We ran r2SCAN+rVV10 on a surface Pt atom (bonded to 9 Pt, and to Mo of the adsorbate; level with the adsorbate-free surface's top heavy atom; one of 2 alike) beside the adsorbed product of the step MoO2Cl* → MoO2* + Cl* (earlier: MoO2Cl2 dissociates at its bond to Cl) on pristine platinum (111) substrate (at a coverage of 0.94/nm²) (remark: the program warned about the relaxation's electronic state; the product may have lower forms) and found that its lower end of the Pt–Pt bond-length range is 2.71 Å, its largest bonded Pt–Pt distance is 2.85 Å and its substrate–adsorbate bond distance d(Pt–Mo) is 3.18 Å.